CsH2N [Cm, #8] (ε_biax = +2% in the (100) plane) was studied in vdW-DF2, where its strain energy per atom equals 0.748 meV per atom and its mean in-plane normal stress in the tension-positive convention equals 0.429 GPa.